DFT results

orthorhombic CsOH in Pnma
functional: r²SCAN shifted to the HSE06 gap
optical absorption edge at 1 μm⁻¹ (direct transitions only): 5.54 eV
calculated onset–gap separation (E_onset − E_gap): 0.12 eV
optical absorption edge at 10 μm⁻¹ (direct transitions only): 6.34 eV
α_direct at λ = 589 nm: 0.00 per μm
η_max of an ideal 0.5 μm thick solar cell (direct transitions only): 0.0 %

monoclinic La₆GeP₂S₃ in C2/m
functional: r²SCAN+rVV10
mean imaginary part of the interband dielectric function from 800 to 2500 nm: 3.5

rhombohedral Nb₃NaCl₈ in R3̄m
functional: r²SCAN
dE_g/dP: -10.5 meV/GPa
calculated band gap volume deformation potential: 0.22 eV
calculated logarithmic volume derivative of the minimum direct bandgap: 0.22 eV
d ln μ/d ln V of the magnetic moment μ: 0.81
bulk modulus: 21.0 GPa

BaSrRu2Ge2 in P4mm
functional: r²SCAN
mean atoms-in-molecules (AIM) basin volume for Ba: 32.4 Å3
mean atoms-in-molecules (AIM) basin volume for Sr: 23.7 Å3
mean atoms-in-molecules (AIM) basin volume for Ru: 19.9 Å3
mean atoms-in-molecules (AIM) basin volume for Ge: 27.3 Å3

monoclinic Ce₂BrCl₅ in Pm
functional: r²SCAN+U shifted to the HSE06 gap
n (E ∥ a, λ = 589 nm): 1.82
RI (λ = 589 nm, ⊥ ab plane): 1.83
nb(589 nm): 1.87

triclinic AmSe₂At₂ in P1̄
functional: r²SCAN+rVV10
ΔEf: -0.85 eV per atom

V2RhPt in P4/mmm
functional: r²SCAN
mean atoms-in-molecules (AIM) basin volume for V: 9.8 Å3
mean atoms-in-molecules (AIM) basin volume for Rh: 16.5 Å3
mean atoms-in-molecules (AIM) basin volume for Pt: 19.1 Å3

tetragonal Ga₂Pt₉Zr in P4/mmm
functional: r²SCAN
unscreened free-electron (Drude) plasma energy: 3.51 eV
lowest unscreened intraband plasma energy over electric-field directions: 3.34 eV
percentage of solar radiation absorbed by an opaque slab: 42 %
visible light transmittance of a 10 nm film: 11 %
hyperbolic spectral bandwidth Δ(ħω): 0.00 eV
mean imaginary part of the interband dielectric function from 800 to 2500 nm: 28

monoclinic Al₂Pd₈S in C2/m
functional: r²SCAN
L* (CIELAB colour): 77
a*: 0.00
b* coordinate in CIELAB colour space: 4
CIELAB chroma C*: 4

tetragonal Rh₄YLa₂Ge₃ in P4̄m2
functional: r²SCAN
Bader partial charge averaged over La sites: 1.55 e
Bader partial charge averaged over Y sites: 1.53 e
Bader partial charge averaged over Rh sites: -0.95 e
Bader partial charge averaged over Ge sites: -0.28 e

tetragonal Th₂MnN₄ in I4/mmm
functional: r²SCAN
energy offset ΔE to the next same-spin valence band: 0.21 eV

tetragonal AgBaTe₂Se₄ in I4̄2m
functional: r²SCAN+rVV10
real permittivity ε′ at 633 nm: -1.4
dielectric loss factor ε″ at 633 nm wavelength: 6.0